* otherwise clean Si(001)-(2×1) surface, band of the antisymmetric Si-H stretch of SiH2 bonded to Ge and Si (one mode per cell) at the reacting site before the step SiH2* → SiH* + H* (bridging neighbouring atoms of two dimers in one row (Si and Ge)), supercell cross-section 2.4 nm²: rev-vdW-DF2 (remark: not checked against measurements) per-cell infrared absorption intensity for light polarized normal to the surface 39 km/mol
* amorphous SiO2 with a surface OH density of 4.1 nm⁻², band of the O-H stretch of weakly hydrogen-bonded OH bonded to Si (the higher in wavenumber of 2 such; one mode per cell) at the reacting site before the step O-H* + O-MoCl4* → (O)2MoCl3* + HCl (earlier: MoCl5 binds at O-H and loses Cl as HCl), supercell cross-section 1.5 nm²: r²SCAN+rVV10 (remark: not checked against measurements; one small patch, and a learned potential made the glass) per-cell infrared absorption intensity for light polarized normal to the surface 83 km/mol
* adsorbate-free β-Si3N4(0001) surface, band of the symmetric C-H stretch of CH3 bonded to C (3 modes per cell) at the reacting site after the step Hf(NEtMe)4 → Hf(NEtMe)3* + NEtMe*, supercell cross-section 1.5 nm²: GGA-PBEsol (remark: not checked against measurements; the product may have lower forms) per-cell infrared absorption intensity for light polarized normal to the surface 38 km/mol
* amorphous Al2O3 with a surface OH density of 7.2 nm⁻², band of the O-H stretch of hydrogen-bonded OH bonded to three Al (one mode per cell), supercell cross-section 1.1 nm²: GGA-PBEsol (remark: not checked against measurements; one small patch, and a learned potential made the glass; rough, from few k-points) IR intensity per cell summed over both in-plane directions 4600 km/mol